DFT-HSE06 predicts that orthorhombic ordered Cd0.875Zn0.125S (Imm2) has a calculated widest band gap in the vicinity of the Fermi level of 1.215 eV and a calculated ε(lowest unoccupied) − ε(highest occupied) of 1.215 eV.
HSE03 gives Mg2Ni10AsP3 (C2) a calculated bandgap of 0.0 eV.
PET-OMat-S+D3(BJ) (machine-learned potential) gives CdZnS2 (Pmn21) a formation energy of -0.8 eV/atom.
DFT-HSE06 gives the (110) surface of Zr3Fe2Ir (P4/mmm) (4.5 Å film) an electronic DOS in a window of about ±0.2 eV centered on the Fermi energy of 0.516 states/eV per atom, a spin polarization near E_F of -8.70 % and a maximum atom-resolved spin moment of 2.917 Bohr magnetons.
SevenNet-l3i5 (machine-learned potential) predicts that monoclinic ordered Y3As0.5Sb1.5Bi (C2) has a volume per atom of 30 A^3/atom.
DFT-PBEsol predicts that Cu5AgAl9 (C2) has an electronic DOS in a window of about ±0.4 eV centered on the Fermi energy of 0.310 states/eV per atom and a formation energy referenced to the Immm phases of Ag2Al3 and Cu2Al3 of 10.08 meV per atom.
rev-vdW-DF2 gives a freestanding sheet of CdI2 an ionization energy of 6.5 eV.
DFT-r2SCAN predicts that a neutral Y antisite on the Sc site (site 2 of 3) in monoclinic YSc5S6 (C2/m) (36-atom supercell) has an electronic DOS in a window of about ±0.4 eV centered on the Fermi energy of 0.509 states/eV per atom.
MACE-MPA-0+D3(BJ) (machine-learned potential) gives monoclinic ordered W0.2Mo0.8S0.8Se1.2 (Cm) a bulk modulus B of 66 GPa.
PBEsol+D3(BJ) gives monoclinic BiO2(001) (C2/c) (d_slab = 6.6 Å) a workfunction of 5.1 eV.
PET-OMat-S (machine-learned potential) predicts that rhombohedral LaNiCu2 (R3m) has a volume per atom of 18 A^3/atom.
r2SCAN+D3(BJ) gives a neutral Se antisite on the Te site (site 1 of 4) in trigonal ordered Hf0.6Zr0.4Se1.2Te0.8 (P3m1) (45-atom supercell) an electronic DOS in a window of about ±0.4 eV centered on the Fermi energy of 0.189 states/eV per atom.
DFT-r2SCAN predicts that Sn on the In site (site 2 of 6) in monoclinic In6GaN2As5 (Cm) (1 out of 18) has an electronic DOS in a window of about ±0.4 eV centered on the Fermi energy of 0.081 states/eV per atom.
DFT-r2SCAN gives a neutral vacancy on the Y sublattice (6-fold site) in orthorhombic Y2SSe2 (Cmcm) (30-atom supercell) (remark: doubtful) a cell spin magnetic moment of 0.111 Bohr magnetons and a maximum atom-resolved spin moment of 0.018 Bohr magnetons.
DFT-r2SCAN predicts that Sc3AlGe2Se2 (I4/mmm) has a bulk modulus B of 81 GPa.
evGW0@PBEsol gives a sheet of InBr3 (C2/m) (1 layer) a calculated smallest direct gap of 5.991 eV.